At the r2SCAN+U level, RaCr(AsO4)2 (#12) shows an electron effective mass for density of states calculations of 6.1 m₀, a conduction-band effective DOS at room temperature of 3.8e+20 cm⁻³, a gap to the next-higher conduction band in the same spin channel of 1.87 eV, an effective mass of holes of 11 m₀, a valence band DOS mass of 7.9 m₀ and a VB effective density of states at room temperature of 5.6e+20 cm⁻³.
At the r²SCAN level, Mn3Fe3Ge2 (#187) shows a real relative permittivity (n² − k²) at 633 nm of 0.69 and an imaginary part of the dielectric constant at a wavelength of 633 nm of 24.